zinc-blende Ge0.5Si0.5, O on the Ge site (OGe), ordered supercell, q = -1, 1 unpaired electron, off-site O (interstitial–vacancy-like)
functional: r2SCAN
O–Si distance for the 2 nearest Si atoms among the neighbors of O and of its initial site: 1.67 Å
k_stretch(O–Si) for the 2 nearest Si neighbouring O or its starting site: 17.8 eV/Å²
O–Si distance (3rd to 4th nearest Si among the neighbors of O and of its initial site): 3.10 Å
longitudinal spring constant between oxygen and its 3rd through 4th nearest silicon atoms among the neighbors of its relaxed and initial positions: 0.7 eV/Å²